DFT results

Within r2SCAN meta-GGA, sanbornite (BaSi2O5) is found to have a bulk modulus of 58 GPa.
When Co (Fm-3m) is measured, the bulk modulus is 187 GPa (fcc). Within r2SCAN meta-GGA, Co (Fm-3m, No. 225) is found to have a bulk modulus of 213 GPa.
Within r2SCAN+rVV10, anti-K2NiF4-type Ba4As2O is found to have a bulk modulus of 44 GPa.
CsRbTe5 (Cm) was studied in r2SCAN+rVV10, where its bulk modulus equals 17 GPa.
Within r2SCAN meta-GGA, tetragonal Ni2BaAs2 (I4/mmm, No. 139) is found to have a bulk modulus of 71 GPa.
MgSeF6 (P2_1/c, No. 14) was studied in r2SCAN meta-GGA, where its bulk modulus equals 26 GPa.
Within r2SCAN meta-GGA, Ni3Ir (Cmmm) is found to have a bulk modulus of 246 GPa.
Within r2SCAN meta-GGA, the Ca-Ni-In compound CaNi2In2 (C2/m, No. 12) is found to have a bulk modulus of 71 GPa.